First-principles data

## Ba2CaPd3Sb4 [P-4m2]
r2SCAN+rVV10 results
electrons per atom (filled shells, Sb 5p): 4.0
band centre from the Fermi level (filled shells, Sb 5p): -2.51 eV

## Ca3Pa2ZrN6 [C2/m]
r²SCAN results
electrons per atom (filled shells, Pa 6d): 2.0
band centre from the Fermi level (filled shells, Pa 6d): -4.36 eV
electrons per atom (filled shells, Pa 5f): 1.6
band centre from the Fermi level (filled shells, Pa 5f): -2.83 eV
electrons per atom (filled shells, Zr 4d): 2.2
band centre from the Fermi level (filled shells, Zr 4d): -3.62 eV

## Ti3Si [I-4]
r²SCAN results
calculated band gap: 0.00 eV

## NiPtSnO6 [P42nm]
r2SCAN+U results
volume: 11.0 Å³ per atom

## BiGeF7 [P21]
r²SCAN results
electron density of states mass: 1.3 m_e
effective density of conduction states at 300 K: 3.8e+19 per cm³
distance to the next conduction band: 0.58 eV
hole mass: 1.3 m_e
hole density of states mass: 1.6 m_e
effective density of valence states at 300 K: 5.2e+19 per cm³

## Ca2HfH8 [Imm2]
HSE results
calculated band gap: 3.33 eV

## Sc2ZrSnN [P4/mmm]
r²SCAN results
states at the Fermi level per eV per atom of its element (Sc 3d): 0.92
states at the Fermi level per eV per atom of its element (Zr 4d): 1.60
states at the Fermi level per eV per atom of its element (Sn 5s): 0.026
states at the Fermi level per eV per atom of its element (Sn 5p): 0.24
states at the Fermi level per eV per atom of its element (N 2p): 0.15

## MgMnV4O12 [C2]
r2SCAN + SOC results
magnetic anisotropy constant: 0.032 MJ/m³
magnetic anisotropy energy: 0.048 meV per magnetic atom
spin magnetisation: 0.24 T

## HfNiPdAl [P-3m1]
r²SCAN results
bulk modulus: 166 GPa

## BaCa2LaIn4 [R-3m]
r²SCAN results
bulk modulus: 36 GPa

## Ti3ZnIn2 [P4/mmm]
r²SCAN results
shear modulus: 66.1 GPa
Young's modulus: 164 GPa
Poisson ratio: 0.24
density: 6.78 g/cm³
hydrostatic bulk modulus: 105 GPa
universal anisotropy index: 0.40

## weberite-type Dy3TaO7 [C2221]
r²SCAN results
volume: 13.3 Å³ per atom